First-principles data

hexagonal MoRu7 in P-6m2, hexagonal, (10-10)-oriented surface, terminated by 2 Ru, with MoRu beneath by r2SCAN meta-GGA → electron work function 4.70 eV
cubic Ti4Cu2O in Fd-3m, cubic, (1 1 0)-oriented surface, Cu-terminated, with 2 Ti beneath by r2SCAN meta-GGA → electron work function 3.88 eV
orthorhombic ErRuSi in Pnma, orthorhombic, (1 0 0)-oriented surface, Er-terminated, with Ru beneath by r2SCAN meta-GGA → electron work function 2.73 eV
rhombohedral Ca3GeN3 in R-3, rhombohedral, (0001)-oriented surface, terminated by 3 Ca, with GeN3 beneath by r2SCAN meta-GGA → electron work function 2.11 eV
orthorhombic Mn5Co in Cmmm, orthorhombic, (1 1 0)-oriented surface, Mn-terminated, with Co beneath by r2SCAN meta-GGA → electron work function 3.89 eV
MgNi2Bi4 in Cmcm, (011) surface, ending in MgBi (out of MgBi2) over Bi (out of MgBi2) and Ni by r²SCAN+rVV10 → electron work function 3.86 eV
cubic SrRu4Sb12 in Im-3, cubic, (2 1 1)-oriented surface, Sb-terminated, with Sb and Sb beneath by r2SCAN meta-GGA → electron work function 4.57 eV
monoclinic V7S12 in C2/m, monoclinic, (0 0 1)-oriented surface, terminated by 3 S, with 3 V, 3 S and V beneath by r²SCAN+rVV10 → electron work function 6.15 eV
tetragonal SmAu2Al2 in P4/nmm, tetragonal, (1 1 2)-oriented surface, AuAl-terminated, with Sm2Au2Al2 beneath by r2SCAN meta-GGA → electron work function 4.07 eV
B2 MnZn, (1 1 1)-oriented surface, Mn-terminated, with Zn beneath by r2SCAN meta-GGA → electron work function 3.74 eV
B2 LaCd, (1 1 1)-oriented surface, terminated by a half layer of Cd, with La beneath by r2SCAN meta-GGA → electron work function 2.99 eV
tetragonal PrAlGe in I41md, tetragonal, (0 0 1)-oriented surface, Al-terminated, with Pr beneath by r2SCAN meta-GGA → electron work function 4.47 eV